Computed values

Within HSE06, Ru₂Se₇Sr₃ [I4/mmm] is found to have a near-Fermi-level density of states (DOS, window half-width ≈ 0.4 eV) of 0.441 states/eV per atom.